crystal; system; theory; remark; l = 0 component of the spin population in the atom's PAW augmentation sphere [electrons]; np↑ − np↓ within the atomic PAW sphere [electrons]; d component of the site-projected spin magnetisation (PAW sphere) [electrons]
a-InGaZnO4 (low density, 5.53 g/cc); "Ga atom (neighbours O at 1.81, 1.82 and 1.85 Å; nearest metal Zn at 3.15 Å; 1.86 Å from the defect) with the most spin in its sphere at an O vacancy (charge +1; the missing O was bonded to 1 In, 1 Ga and 1 Zn; nearest metals Ga at 1.9 Å, In at 2.1 Å, Zn at 2.7 Å, Zn at 2.8 Å and Zn at 3.4 Å)"; DFT-r2SCAN; "a learned potential made the glass; it may ionize in a larger cell; this form is never the stable one in HSE06"; 0.053; 0.063; 0.011